DFT results

Calculations on the (100) surface of cubic HoS (Fm-3m) with DFT-r2SCAN yield a surface formation energy of 0.67 J/m2. Calculations on tetragonal RhNbO4 (I41md) with DFT-r2SCAN yield a G-modulus of 89 GPa and a Young's modulus of 238 GPa.